Computed values

Compound & Symmetry & System & Method & Remark & Result & measured \\
\hline
CaTa2O6 (calcium metatantalate) & P4/mmm & cell parameters taken from SrTa2O6 & HSE & - & theoretical lowest direct band-gap energy E_dir 4.192 eV; arithmetic mean of the Voigt and Reuss shear moduli 102.6 GPa; VRH-averaged elastic modulus E 264.0 GPa; C11 439.2 GPa; C12 58.99 GPa; C13 106.8 GPa & - \\
Cr3RuAl4 & P4/mmm & - & r2SCAN+rVV10 & - & reflectance at 589 nm 47.81 %; refractive index n (λ = 589 nm) 3.439; extinction coefficient k at 589 nm 2.579; refractive index n (λ = 193 nm) 2.373; extinction coefficient k at 193 nm 1.859 & - \\
Sc2Si4O11 & P-1 & at 1.5 GPa & rev-vdW-DF2 & - & V/N 14.2 Å³ per atom & - \\
InAlCl6 & C2 & +1% [100] uniaxial strain & rev-vdW-DF2 & - & onset energy of strong light absorption (abs. coeff. 10/μm) 3.917 eV; reflectance at 589 nm 11.32 %; refractive index n (λ = 589 nm) 2.014; extinction coefficient k at 589 nm 0.000; refractive index n (λ = 193 nm) 2.237; extinction coefficient k at 193 nm 0.404 & - \\
HgMg2S2Se & R3m & - & vdW-DF-cx & - & mh* (harmonic average over directions) 0.309 m_e & - \\
Zr4IrRh3As4 & P-43m & - & MN15-L & - & electron effective mass 1.96 m_e & - \\
C10H8Cl2AgI2N2 & P-1 & (001)-plane biaxial strain: -1.2% & r2SCAN+D3(BJ) & - & density of states within about 0.4 eV of the Fermi energy 0.110 states/eV per atom; energy difference ΔE with respect to the unstrained lattice 0.292 meV per atom; average in-plane stress (tensile positive) -0.284 GPa & - \\
MnFe2Al & F-43m & - & GGA-PBEsol & not the ground state & magnetization M 1.68 Bohr magnetons per atom & MnFe2Al (L21): saturation moment per atom = 0.395 μB (spontaneous magnetisation at 4.2 or 5 K) \\